Computed values

| Crystal | Space group | Case | Method | Result |
|---|---|---|---|---|
| manganese scandium nitride MnScN2 | I4_1/amd, No. 141 | - | DFT-r2SCAN | crystallographic density D_x 5.02 g/cm^3; energy relative to the most stable decomposition products 44 meV per atom; cohesive energy 5.55 eV/atom |
| tungsten carbide W3C2 | Pnma, No. 62 | - | DFT-r2SCAN | crystallographic density D_x 16.54 g/cm^3; energy relative to the most stable decomposition products 201 meV per atom; cohesive energy 7.77 eV/atom; density of states at the Fermi level 0.41 per eV per atom |
| titanium telluride Ti2Te3 | C2/m, No. 12 | - | r²SCAN+rVV10 | bulk modulus B_0 52 GPa |
| sodium strontium tin selenide Na2SrSnSe4 | I-42m, No. 121 | (110) surface | r²SCAN+rVV10 | E_vac − E_VBM 4.7 eV |
| Nb2Fe2LuLaCa2SrAs2N6S | I4mm, No. 107 | double counting: fixed, bands: r2scan, kelvin: 600 | r²SCAN+DMFT at 600 K with a fixed double counting | share of the density of states projected onto magnetic ions at the poorer gap edge in dynamical mean-field theory (0 if there is no gap or a wide band sets it) 0.00 % |
| strontium aluminum tantalum oxide Sr4AlTaO8 | Cmmm, No. 65 | - | DFT-r2SCAN | bulk modulus B_0 138 GPa |
| copper magnesium rhodium oxide Cu4MgRh3O8 | R-3m, No. 166 | - | DFT-r2SCAN | bulk modulus B_0 166 GPa |
| AuO | Pbam | - | r²SCAN+U | calculated lowest direct bandgap 0.56 eV |
| TaFeAl2 intermetallic | P-1, No. 2 | - | DFT-r2SCAN | crystallographic density D_x 8.32 g/cm^3; energy relative to the most stable decomposition products 101 meV per atom; cohesive energy 5.19 eV/atom; density of states at the Fermi level 0.39 per eV per atom |
| gallium molybdenum selenide GaMo3Se3 | P-3, No. 147 | - | r²SCAN+rVV10 | ΔE_f -0.4 eV/atom |
| magnesium antimonide MgSb5 | C2/m, No. 12 | - | r²SCAN+rVV10 | crystallographic density D_x 5.92 g/cm^3; energy relative to the most stable decomposition products 131 meV per atom; cohesive energy 2.64 eV/atom; density of states at the Fermi level 0.31 per eV per atom |
| Co4Rh5Be3 intermetallic | P4/mmm, No. 123 | - | DFT-r2SCAN | magnetic moment per atom 0.0 μB/atom |
| Ni3FeGe3As(101) surface | Pm, No. 6 | - | DFT-r2SCAN | surface energy per unit area 1.4 J m-2 |
| ordered CdSb0.5As0.5 | Pca2_1, No. 29 | - | HSE06+D3 | calculated lowest direct bandgap 0.81 eV; crystallographic density D_x 6.97 g/cm^3; energy relative to the most stable decomposition products 3 meV per atom |
| cesium silver zinc arsenide Cs5Ag5ZnAs4 | P2/m, No. 10 | - | HSE06 with spin-orbit coupling | difference between the direct and fundamental band gaps (HSE06+SOC) 0.00 eV; spin–orbit lowering of the HSE06 gap E_g 0.02 eV |
| Ti2CN | R-3m, No. 166 | - | r²SCAN+DMFT at 600 K with a fixed double counting, paramagnetic | energy gap from paramagnetic DMFT 0.0 eV; DMFT mass enhancement 1/Z 1.10; Sommerfeld coefficient γ per formula unit from DMFT 3.4 mJ/(mol K²); maximum root-mean-square z component of the instantaneous local moment in DMFT 1.46 μ_B; maximum persistent local moment μ_loc (one Cartesian component, paramagnetic DMFT) 0.10 μ_B |
| BiMg2Se3F | P21/c | - | PET-MAD, harmonic, on a structure that the potential relaxed and DFT didn't | lowest Γ-point optical phonon frequency from a machine-learned potential (negative if imaginary) 17 cm^-1; highest zone-centre mode wavenumber from an ML force field neglecting LO/TO splitting 386 cm^-1; minimum phonon frequency over cell-doubling q-points with a machine-learned interatomic potential (negative values denote imaginary frequencies) 11 cm^-1; wavenumber of the largest imaginary mode from a machine-learned force field (written as negative, 0 if absent) 0 cm^-1; maximum phonon frequency (machine-learning potential) 396 cm^-1; average vibrational frequency calculated with a machine-learned force field 162 cm^-1 |
| strontium cobalt ruthenium oxide Sr4Co3RuO12 | P2/m, No. 10 | - | r²SCAN+U | volume 12 Å³/atom |
| lithium magnesium bismuth telluride Li3MgBiTe | R3m, No. 160 | - | r²SCAN+rVV10 | magnetic moment per atom 0.0 μB/atom |
| InMo3S3 | P63/m | (25-70) surface | r²SCAN+rVV10 | surface energy per unit area 0.3 J m-2 |
| copper gallium oxide Cu2Ga2O5 | P-1, No. 2 | - | DFT-r2SCAN | crystallographic density D_x 5.98 g/cm^3; energy relative to the most stable decomposition products 24 meV per atom; cohesive energy 4.55 eV/atom |
| MnCo3NiAl4 intermetallic | Cmmm, No. 65 | (010) surface | DFT-r2SCAN | vacuum work function 4.7 eV |
| Ta4SiBi2 | I4/mcm, No. 140 | NM calculation | r²SCAN+rVV10 | volume 19 Å³/atom |
| bismuth ruthenium oxide BiRuO4 | Pna2_1, No. 33 | - | r²SCAN+rVV10 | crystallographic density D_x 8.33 g/cm^3; cohesive energy 4.69 eV/atom |
| WBO4 | I4_1/a, No. 88 | - | r²SCAN+U | bulk modulus B_0 358 GPa |
| vanadium cobalt nickel silicide V3CoNi2Si3 | Pnma, No. 62 | - | DFT-r2SCAN | ΔE_f -0.6 eV/atom |
| SbTe2IO12 | P-1, No. 2 | - | r²SCAN+rVV10 | volume 11 Å³/atom |
| NiTlCs2ICl5 | I4/mmm, No. 139 | - | r²SCAN+rVV10 | volume 30 Å³/atom |
| silver scandium ruthenium oxide Ag2ScRuO5 | C2/m, No. 12 | - | DFT-r2SCAN | maximum on-site magnetic moment 1.38 μ_B; magnetization 0.10 T; Fermi-level spin polarization magnitude 78 % |
| V5Mn2Zn3 | P4/nmm | - | DFT-r2SCAN | volume 14 Å³/atom |
| tantalum cobalt nitride Ta4CoN2 | Cmcm, No. 63 | - | DFT-r2SCAN | volume 13 Å³/atom |
| P3O7 | Pnma | (100) surface | r²SCAN+rVV10 | E_vac − E_VBM 7.6 eV |